Formula	Symmetry	Case	Method	Remark	Result
La2Zr3Ge4	P2_1/c, #14	-	r²SCAN	-	density 6.89 g/cm³; energy above competing phases 3 meV/atom; cohesive energy 5.43 eV/atom; states at Fermi level 0.61 per eV per atom
FePt8	I4/mmm, #139	-	r²SCAN	-	shear modulus 87 GPa; Young's modulus 235 GPa
PtAl5	I4/mcm	-	r²SCAN	-	shear modulus 64 GPa; Young's modulus 162 GPa
TiSn2O6	P4_2/mnm, #136	-	r²SCAN (on a learned potential's structures, which DFT didn't relax again where its forces were small, with any size correction from that potential's own relaxations)	-	migration barrier for interstitial Cu along the easiest path 0.622 eV
UTiC2	R-3m	(10-14) surface	r²SCAN	-	surface energy 1.5 J/m²
NbNiB2 (101) surface	Pnma, #62	ISPIN = 1	r²SCAN	-	surface energy 3.1 J/m²
gadolinium bismuthide	Fm-3m, #225	-	r²SCAN	-	shear modulus 34 GPa; Young's modulus 86 GPa
Pd3Ag5 (10-11) surface	R-3m, #166	-	RPBE	on the PdAg side of (10−11), next to Ag and Pd	barrier to splitting gaseous O2 in RPBE 0.87 eV; barrier to splitting adsorbed O2 in RPBE 1.15 eV; transition-state energy for splitting O2 in RPBE 0.87 eV; energy of O2's fragments side by side in RPBE 0.45 eV
Ag2SiP2	I-42d, #122	-	HSE06	-	formation energy -0.1 eV per atom
bromotrifluoromethane	P2_1/c, #14	-	r²SCAN+rVV10	-	density 2.95 g/cm³; energy above competing phases 86 meV/atom; cohesive energy 3.81 eV/atom
Ba2BiGa11O20	Cm	(22-1) surface	r²SCAN	-	surface energy 1.3 J/m²
palladium	Fm-3m, #225	-	r²SCAN	-	formation energy 0.0 eV per atom
ScNbNi2Sn2	R3m, #160	-	r²SCAN	-	shear modulus 78 GPa; Young's modulus 194 GPa
Th3Ni3As4	I-43d, #220	-	r²SCAN	-	shear modulus 72 GPa; Young's modulus 181 GPa
U3Ge (111) surface	Pm-3m, #221	-	r²SCAN	-	surface energy 1.4 J/m²
ZrTiIr	P4/nmm, #129	-	r²SCAN	-	formation energy -0.7 eV per atom
La2Ni2Ag	Cmmm	-	r²SCAN+rVV10	-	formation energy -0.3 eV per atom
rock-salt hafnium nitride	-	element: Hf	r²SCAN, initial state alone	-	mean initial-state estimate of the Hf 4f7/2 binding energy 14.99 eV; range of the initial-state estimates of Hf 4f7/2 over the sites 0.00 eV
CrZr24W7N48	Cm, #8	-	r²SCAN	-	formation energy -1.4 eV per atom
Sc7V9O24 (111) surface	P1, #1	on: cation	r²SCAN+U	-	adsorption energy of NH3 on a metal or metalloid ion -1.02 eV
paralstonite barium calcium carbonate	-	-	r²SCAN	-	shear modulus 28 GPa; Young's modulus 74 GPa
TiAl31Bi16Sb16	C2	-	r²SCAN+rVV10	-	volume 31 Å³ per atom
CdAl4Sb4S	Cm, #8	-	HSE06	-	computed least direct gap 0.10 eV; computed band gap with spin-orbit coupling 0.09 eV
MnRh4	I4/m	-	r²SCAN	-	elongation of the equilibrium shape 1; flatness of the equilibrium shape 1.01; mean surface energy of the equilibrium shape 2.17 J/m²; formation energy of a 5 nm particle 0.067 eV per atom; sphericity of the equilibrium shape 0.92
ThIr3 (210) surface	Pm-3m, #221	-	r²SCAN	-	work function 3.9 eV
Sr7Cu16MgO24	C2, #5	-	r²SCAN+U	-	volume 13 Å³ per atom
Fe3Ge (111) surface	Fm-3m, #225	-	r²SCAN	-	surface energy 1.9 J/m²
TlCu15Zn8Ge8S32	P-4, #81	-	r²SCANh	-	magnetic moment 0.0 μB per atom
Ti3MoGa2	P-3m1, #164	-	PBEsol	-	density 6.90 g/cm³; energy above competing phases -36 meV/atom; states at Fermi level 0.46 per eV per atom
CsTbW2O8	C2/c, #15	-	r²SCAN	-	density 7.91 g/cm³; energy above competing phases -7 meV/atom
SrNi2Pt3 (21-32) surface	P6/mmm, #191	-	r²SCAN	-	surface energy 1.7 J/m²
Mn2FeCo (110) surface	F-43m, #216	-	r²SCAN	on (110), nearest to Fe	barrier to splitting gaseous H2 in r2SCAN 0.033 eV